Simulation summary

With PBE+D3(BJ), we obtain for a 2D form of BiSbTe<sub>3</sub> (C2/m) (1 monolayer) an electron affinity of 4.26 eV.
Calculations on a 2D form of As<sub>4</sub>Se<sub>3</sub>S<sub>3</sub> with PBEsol (remark: doubtful) yield an electron affinity of 3.74 eV.
With PBE, we obtain for the Sc<sub>3</sub>Al<sub>2</sub>N<sub>5</sub> (0 1 0) surface (Immm) (slab thickness = 8.9 Å) an electron affinity of 3.15 eV.
Calculations on the Zn<sub>5</sub>S<sub>2</sub>Se<sub>2</sub>Te (1 0 0) surface (Imm2) (slab thickness = 6.0 Å) with optB88-vdW yield an electron affinity of 3.94 eV.
With r2SCAN, we obtain for a 2D form of WMo<sub>3</sub>S<sub>8</sub> (Pm) (1 monolayer) an electron affinity of 4.14 eV.
Calculations on a 2D form of InGaSe<sub>2</sub> (P6<sub>3</sub>mc) (1 monolayer) with PBE+D3(BJ) (remark: doubtful) yield an electron affinity of 4.22 eV.
With r2SCAN, we obtain for the (001) surface of Al4GeO8 (C2/m) (7.6 Å film) an electron affinity of 4.33 eV.
With PBE, we obtain for the CdZnSe<sub>2</sub> (11-20) surface (R3m) (slab thickness = 8.4 Å) an electron affinity of 4.19 eV.